DFT results

| crystal | space group | system | theory | result | expt. |
|---|---|---|---|---|---|
| hexagonal TaZrN$_{2}$ | P$\bar{6}$m2, No. 187 | - | DFT (PBEsol) | length of lattice vector a 3.037 Å; cell parameter along the c axis 5.533 Å | - |
| tetragonal ThSb$_{2}$ | P4/nmm, No. 129 | - | r2SCAN meta-GGA | length of lattice vector a 4.413 Å; cell parameter along the c axis 9.180 Å; density ρ 8.833 g/cm³; average nearest-neighbor distance 3.192 Å; shortest nearest-neighbor distance 3.121 Å | a = 4.353, c = 9.172 Å (Cu2Sb type (C38), X-ray diffraction) |
| body-centered cubic Ta | - | - | DFT (PBEsol) | length of lattice vector a 3.281 Å; density ρ 17.02 g/cm³; average nearest-neighbor distance 2.841 Å; shortest nearest-neighbor distance 2.841 Å | a = 3.3 Å (cubic), density 16.6 g/cm³ (bulk) |
| trigonal ZnMgSe$_{2}$ | P3m1, No. 156 | gallium on the zinc site (GaZn), 1 in every 9 substituted | DFT (PBEsol) | length of lattice vector a 4.112 Å; cell parameter along the c axis 6.705 Å; mean dopant-site bond length (CN = 4) 2.576 Å; atomic volume change ΔΩ/Ω$_{0}$ 1.220 % | - |
| trigonal SnSi$_{5}$C$_{4}$Ge$_{2}$ | P3m1, No. 156 | - | DFT (PBEsol) | length of lattice vector a 3.336 Å; cell parameter along the c axis 17.59 Å | - |
| rhombohedral HgAc$_{4}$LiGe$_{2}$ | R$\bar{3}$m, No. 166 | barium on the actinium site (BaAc) (8-fold site), 25% Ba doping | r2SCAN meta-GGA | length of lattice vector a 5.620 Å; cell parameter along the c axis 27.71 Å; mean dopant-site bond length (CN = 8) 3.454 Å; atomic volume change ΔΩ/Ω$_{0}$ 1.802 % | - |
| trigonal Ti$_{2}$SnS$_{6}$ | P$\bar{3}$m1, No. 164 | - | PBE+D3(BJ) | length of lattice vector a 3.481 Å; cell parameter along the c axis 16.94 Å | - |
| monoclinic HfO$_{2}$ | P2$_{1}$/c, No. 14 | bismuth on the hafnium site (BiHf), 1 in every 8 substituted | DFT (PBE) | length of lattice vector a 5.214 Å; unit cell dimension b 5.251 Å; cell parameter along the c axis 5.417 Å; mean dopant-site bond length (CN = 7) 2.291 Å; atomic volume change ΔΩ/Ω$_{0}$ 3.139 % | - |
| trigonal Al$_{3}$Cu$_{2}$ | P$\bar{3}$m1, No. 164 | - | DFT (PBE) | length of lattice vector a 4.144 Å; cell parameter along the c axis 5.045 Å | a = 4.106, c = 5.094 Å (τ3) |
| orthorhombic NiCoGe$_{2}$ | Pmn2$_{1}$, No. 31 | - | DFT (PBE) | length of lattice vector a 3.402 Å; unit cell dimension b 5.321 Å; cell parameter along the c axis 5.954 Å; density ρ 8.101 g/cm³; average nearest-neighbor distance 2.342 Å; shortest nearest-neighbor distance 2.331 Å | - |
| orthorhombic Al$_{4}$P$_{3}$As | Amm2, No. 38 | - | r2SCAN meta-GGA | length of lattice vector a 3.910 Å; unit cell dimension b 7.818 Å; cell parameter along the c axis 11.05 Å | - |
| hexagonal HfSeTe | P$\bar{6}$m2, No. 187 | tantalum on the hafnium site (TaHf) (next to 6 Te), 25% Ta doping | rev-vdW-DF2 | length of lattice vector a 3.704 Å; cell parameter along the c axis 13.43 Å; mean dopant-site bond length (CN = 6) 2.813 Å; atomic volume change ΔΩ/Ω$_{0}$ -2.886 % | - |
| rhombohedral BN | - | - | r²SCAN+rVV10 | length of lattice vector a 2.500 Å; cell parameter along the c axis 9.759 Å | a = 2.504, c = 10 Å (r-BN, 298 K, X-ray structural analysis) |
| zinc-blende GaP | - | selenium on the phosphorus site (SeP), 25% Se doping | DFT (PBE) | length of lattice vector a 5.608 Å; mean dopant-site bond length (CN = 4) 2.586 Å; atomic volume change ΔΩ/Ω$_{0}$ 5.775 % | - |
| Zn2SSe | P3m1 | - | DFT (PBEsol) | length of lattice vector a 3.878 Å; cell parameter along the c axis 6.375 Å; density ρ 4.836 g/cm³; average nearest-neighbor distance 2.350 Å; shortest nearest-neighbor distance 2.319 Å | - |
| orthorhombic Hg$_{3}$CdTe$_{4}$ | Pmm2, No. 25 | - | r2SCAN meta-GGA | length of lattice vector a 4.646 Å; unit cell dimension b 18.59 Å; cell parameter along the c axis 6.566 Å | - |